Computed values

## Ba3CdO4 (space group Cmmm, orthorhombic), in the unit cell of Ba3SrO4
DFT-LDA results
computed band gap E_g: 1.09 eV

## ZrPtGe (space group F-43m), at 3 GPa
DD-r²SCANH results
computed band gap E_g: 1.62 eV